Simulation summary

the gold zinc tin selenide Au2ZnSnSe4 in I-42m, #121 was studied in PBEsol (remark: doubtful), where its density of states within about 0.2 eV of the Fermi level equals 0.147 states/eV per atom.